Formula & Functional & Remark & σ(Ea) over sites, lowest single hop of Cl, q = +1 [eV] \\
\hline
Cl on O's site in amorphous In-Ga-Zn oxide (In:Ga:Zn = 4:2:3) & HSE06 & a learned potential made the glass; not checked against measurements; a lower hop is often missed; one hop doesn't show how mobile it is & 0.52 \\